Simulation summary

LiBa2ReN4 [P21/m], Re vacancy
functional: r2SCAN with HSE06 band edges
no. of unpaired electrons for defect charge +3: 2
no. of unpaired electrons for defect charge +2: 1
no. of unpaired electrons for defect charge +1: 0.00

Ba4Ir3O10(001) surface [No. 64], a half-occupied layer of O termination above O
functional: r2SCAN meta-GGA
direction-averaged surface stress (tensile positive): 0.8 N/m

BaMn3(P2O7)2(100) surface [No. 14], a half-occupied layer of MnO2 termination above O
functional: r2SCAN+U
outward relaxation of surface Mn atoms relative to the slab center: -0.33 Å
outward relaxation of surface O atoms relative to the slab center: 0.39 Å

LaIr2Si [Cmcm], (001) surface, ending in LaIr2Si over LaIr2Si
functional: r2SCAN meta-GGA
outward relaxation of surface La atoms relative to the slab center: -0.07 Å
outward relaxation of surface Si atoms relative to the slab center: 0.10 Å